An H atom (neighbours Zn at 1.73 Å (which has 3 O), In at 2.06 Å (5 O); nearest O at 2.51 and 2.67 Å) at an O vacancy holding one H (charge 0; as H on metal; the missing O was bonded to 2 In and 2 Zn; nearest metals Zn at 1.9 Å, In at 2.0 Å, In at 2.0 Å, Zn at 2.3 Å and Zn at 3.1 Å) in amorphous In-Ga-Zn oxide (In:Ga:Zn = 5:1:6) was studied in LAK on r2SCAN geometries (remark: not checked against measurements; a learned potential made the glass; it may ionize in a larger cell; this form is never the stable one in HSE06), where its ¹H isotropic hyperfine coupling constant equals 91 MHz, its smallest-magnitude principal value of the ¹H hyperfine tensor equals 88.0 MHz, its ¹H hyperfine interaction along the principal axis of second-strongest coupling equals 89.0 MHz and its A_max(¹H) (hyperfine principal value of largest magnitude) equals 98.0 MHz.
In-site Rh in bixbyite In2O3 (Ia-3, No. 206) (charge +1, spin 1/2, on the In site with 6 O at a mean 2.18 Å, about Ci symmetry, nucleus: Rh with 6 O at 1.99 to 2.05 Å, part of the defect and with the most spin) was studied in HSE06 hybrid DFT (remark: transition-metal guests' couplings missed their lab check; the orbital term is left out, and may be large), where its ¹⁰³Rh principal hyperfine coupling of smallest magnitude equals 10.7 MHz, its rhodium-103 principal hyperfine constant of middle magnitude equals 18.3 MHz, its rhodium-103 principal hyperfine constant largest in magnitude equals 90.6 MHz and its A_iso core-polarization term for ¹⁰³Rh equals 15.3 MHz.
The vacancy-Hf pair (V_O–Hf_Ga) in beta-Ga2O3 (C2/m, No. 12) (CN(Ga site) = 6 O at 2.00 Å on average, CN(O site) = 3 Ga at 1.87 Å on average, total moment 1 μ_B in the +2 charge state and 0 μ_B in the +1 charge state, using the metastable structure of the +2 charge state) was studied in DD-r2SCAN (remark: one charge is never the lowest (negative U); the pair isn't bound at some charges; the host also self-traps holes; such values missed their lab check), where its vertical PL energy, valence band hole captured by the defect at q = +1 equals 0.90 eV and its vertical optical transition energy for hole ionization at q = +2 equals 3.87 eV.
P at the Σ17 (410)[001] symmetric-tilt GB of fcc Cu (occupying Cu lattice sites, 3.79 solutes per nm²) was studied in PBEsol + Landauer transport (remark: the same calculation in r2SCAN missed its lab check on pure metals' clean boundaries; may not be converged), where its increase in resistance-area product over the clean boundary equals 0.291 fΩ m², its Sharvin-corrected specific resistance equals 0.419 fΩ m², its electron reflection coefficient R (mean) equals 32.3 % and its Landauer conductance per unit cross-sectional area equals 0.7713 ×10¹⁵ S/m².
SiC (polytype 3C, space group F-43m, dopant O, C-site dopant occupancy 3.12%, concentration 1.5×10²¹ cm⁻³) (neutral dopant in a 3m configuration, repeated periodically, cell clamped at the dopant-free r2SCAN lattice, SO coupling ignored) was studied in HSE06 on r2SCAN geometries (remark: not checked against measurements; another form is close in energy, and other methods may prefer it), where its root-mean-square matrix element for electron scattering by dopants, multiplied by the cell volume, at wavevector transfer 1.44 Å⁻¹ and 0.00 eV from the band edge equals 170 eV Å³.
the vapour-phase ligand metathesis Pt(CH3)2(1,5-C8H12) + GeH4 → PtH(CH3)(1,5-C8H12) + GeH3CH3 (cod: 1,5-cyclooctadiene) was studied in PW6B95-D3(BJ)//ωB97X-D3(BJ) (remark: not checked against measurements), where its enthalpy of the singlet transition state for step 2 of 2 relative to the separated reactants at 298 K equals 119.8 kJ mol⁻¹.
The F interstitial in quartz (SiO2) (P3221, No. 154) (μ_tot(q = +1) = 0 μB, μ_tot(q = 0) = 1 μB, q = 0 in a metastable atomic configuration) was studied in DD-r2SCAN + one-dimensional multiphonon theory with HSE06 coupling (remark: the same atoms are lower as another defect; a lower electronic state was found; such values missed their lab check badly, and real capture can be far faster), where its direct NMP hole capture cross section, 300 K, charge state 0 equals 7.2e-17 cm².
The B-Al pair (B_N–Al_B) in h-BN (at the measured lattice, charge +2, atom: B with 3 N at 1.53 to 1.67 Å and 1 Al at 2.11 Å, part of the defect) was studied in r2SCAN meta-GGA, where its ground-state q_Bader(B) equals 1.51 e and its Δq_Bader(B) relative to the pristine bulk equals -0.71 e.